methylated amorphous SiO2 (a model of SiOCH), with 2.8 Si-CH3 and 1.4 OH per nm², WF6 adsorbed, 1.45 nm² cell by ωB97M-V//r²SCAN+rVV10 (remark: not checked against measurements; one patch of a glass that a learned potential made; the slab may have a lower form) -> molecular adsorption energy (negative if bound) -0.49 eV